Simulation summary

Task: estimate the DFT (r2SCAN) result for rhombohedral ordered Ga0.5Al0.5N [R-3m, rhombohedral] (at 12 GPa).
Answer: change in volume -4.124 %

Task: estimate the DFT (PBEsol) result for GdYIr3Ga [R3m] (at 4 GPa).
Answer: change in volume -2.123 %

Task: estimate the DFT (PBEsol) result for Cd2Br3Cl3 [C2] (at 1.5 GPa).
Answer: change in volume -22.97 %

Q: What does DFT (r2SCAN) give for tetragonal VIr2Zn [P4/mmm, tetragonal] (at 8 GPa)?
A: The change in volume is -2.990 %.

Q: What does DFT (r2SCAN) give for trigonal In2NP [P3m1, trigonal] (at 0.5 GPa)?
A: The change in volume is -0.555 %.

Q: What does HSE06+D3 give for rhombohedral Sb2S2Se [R-3m, rhombohedral] (at 1 GPa)?
A: The change in volume is -3.402 %.

Task: estimate the hybrid DFT (HSE06) result for trigonal MgTlO6I [P312, trigonal] (at 8 GPa).
Answer: change in volume -5.098 %

Q: What does hybrid DFT (HSE06) give for tetragonal AgIn2AsS2 [I-4m2, tetragonal] (at 4 GPa)?
A: The change in volume is -5.972 %.

Task: estimate the r²SCAN+D3(BJ) result for Ti2TaS5Se [P3m1] (at 3 GPa).
Answer: change in volume -5.923 %

Q: What does HSE06+D3 give for rhombohedral PtN2O2 [R-3m, rhombohedral] (at 3 GPa)?
A: The change in volume is -8.332 %.

Task: estimate the r²SCAN+D3(BJ) result for 1T-SnSe2 (at 4 GPa).
Answer: change in volume -9.475 %

Task: estimate the DFT (r2SCAN) result for tetragonal GaAl2N3 [P4/nmm, tetragonal] (at 5 GPa).
Answer: change in volume -1.798 %

Q: What does DFT (r2SCAN) give for tetragonal Ba2TaSnO6 [P4/mmm, tetragonal] (at 4 GPa)?
A: The change in volume is -3.076 %.

Task: estimate the DFT (r2SCAN) result for tetragonal Ga2AlP2Sb [I-4m2, tetragonal] (at 4.5 GPa).
Answer: change in volume -5.194 %

Q: What does DFT (r2SCAN) give for CdZnS2 [P-4m2] (at 1.5 GPa)?
A: The change in volume is -2.086 %.

Task: estimate the DFT (r2SCAN) result for tetragonal IrIn6 [P4/mmm, tetragonal] (at 3 GPa).
Answer: change in volume -4.391 %

Q: What does DFT (r2SCAN) give for ScGaAl2N4 [P4mm] (at 2 GPa)?
A: The change in volume is -0.825 %.

Task: estimate the DFT (r2SCAN) result for tetragonal AlBN2 [P-4m2, tetragonal] (at 4 GPa).
Answer: change in volume -1.390 %

Task: estimate the DFT (r2SCAN) result for tetragonal PbMg4SeTe4 [I4/mmm, tetragonal] (at 4 GPa).
Answer: change in volume -6.680 %

Task: estimate the DFT (r2SCAN) result for chalcopyrite BeSiN2 [I-42d] (at 5 GPa).
Answer: change in volume -2.018 %

Task: estimate the DFT (r2SCAN) result for rhombohedral Ge2Si3C2 [R3m, rhombohedral] (at 2 GPa).
Answer: change in volume -1.705 %

Task: estimate the DFT (PBEsol) result for tetragonal Y2O2Te [I4/mmm, tetragonal] (at 2.5 GPa).
Answer: change in volume -2.725 %

Q: What does hybrid DFT (HSE06) give for Ca4BiTe2Br [I4/mmm] (at 1.5 GPa)?
A: The change in volume is -4.000 %.

Q: What does HSE06+D3 give for rhombohedral CdAt2 [R-3m, rhombohedral] (at 0.5 GPa)?
A: The change in volume is -3.509 %.

Q: What does DFT (r2SCAN) give for rhombohedral Ga2Al3N3P2 [R3m, rhombohedral] (at 7.5 GPa)?
A: The change in volume is -5.069 %.

Task: estimate the HSE06+D3 result for rhombohedral AlCl3 [R-3, rhombohedral] (at 1.5 GPa).
Answer: change in volume -7.582 %

Q: What does DFT (r2SCAN) give for Tl2CdZnF6 [P4/mmm] (at 6 GPa)?
A: The change in volume is -6.553 %.

Q: What does DFT (r2SCAN) give for hexagonal CaZnSn [P6_3mc, hexagonal] (at 1.5 GPa)?
A: The change in volume is -2.752 %.

Q: What does hybrid DFT (HSE06) give for tetragonal ordered Si0.5Ge0.1Sn0.4 [I-4m2, tetragonal] (at 4 GPa)?
A: The change in volume is -5.098 %.

Task: estimate the DFT (r2SCAN) result for NiAs-type AlP (at 2 GPa).
Answer: change in volume -1.671 %

Task: estimate the DFT (r2SCAN) result for BaPt2Zn2 [I4/mmm] (at 1 GPa).
Answer: change in volume -1.081 %

Task: estimate the r²SCAN+D3(BJ) result for CO2 [R-3c] (at 2 GPa) (remark: doubtful).
Answer: change in volume -12.49 %